## methylated amorphous SiO2 (a model of SiOCH), with 2.8 Si-CH3 and 1.4 OH per nm², reaction O-H* + Ru(EtCp)2 → O-Ru(EtCp)* + EtCpH (Ru(EtCp)2 = bis(ethylcyclopentadienyl)ruthenium) at a full inhibitor layer of (dimethylamino)dimethyl(octyl)silane (bound by SiMe2(nOct)(NMe2) + H* → SiC10H23* + C2H7N; 0.7 per nm²), 1.45 nm² cell
rev-vdW-DF2//r²SCAN+rVV10 results
remark: not checked against measurements; one patch of a glass that a learned potential made; the slab may have a lower form
saddle-point energy relative to the isolated reactants: 1.70 eV
activation barrier relative to the adsorbed state: 2.32 eV
increase in TS energy caused by the inhibitor, relative to the uninhibited surface, each at its best site: 0.50 eV
final-state energy with products adsorbed, relative to reactants at infinite separation: 0.89 eV
ΔE_r for non-interacting reactants going to non-interacting products: 2.57 eV

## single gas-phase pair of neutral Ar and Hf atoms, lowest-energy state found, with respect to the isolated atoms
scalar-relativistic CCSD(T) results
remark: not checked against measurements; lacks spin-orbit coupling, which matters here
V(r = 1 Å): 141.3 eV
V(r = 1.1 Å): 94.67 eV
V(r = 1.2 Å): 63.60 eV
V(r = 1.3 Å): 43.64 eV
V(r = 1.4 Å): 30.27 eV
V(r = 1.5 Å): 21.10 eV

## reaction Mo(N(CH3)2)4* → Mo(CH3NCH2)(N(CH3)2)3* + H* on Mo(110) precovered with 9.1 NH per nm², A = 1.75 nm²
rev-vdW-DF2 results
remark: the layer rearranges into a higher form than its reference, and a lower one may exist
stretched C-H bond length in the TS geometry (bond breaking): 1.44 Å
transition-state imaginary-mode wavenumber with immobile slab atoms, sign dropped: 1006 1/cm
net Bader charge of the adsorbate at the transition state: -0.83 e
E_ZPE(TS) − E_ZPE(IS): -0.14 eV

## Si₀.₅Ge₀.₅(100) 2×1 with a single H bonded to each dimer atom, etch step (*Ge)2(*GeH)SiF + HF(g) + H2O(g) → (*Ge)2SiF2 + *GeH2 + H2O(g) (HF breaking the Si-Ge dimer bond, with H2O as the proton's relay), initial first coordination shell of one Si: F at 1.61 Å and Ge at 2.38, 2.39, 2.45 Å, in-plane cell area 1.22 nm²
r²SCAN+rVV10 results
remark: one random arrangement of the alloy; the saddle covers only a later part of the step
minimum possible magnitude of the TS imaginary frequency: 306 1/cm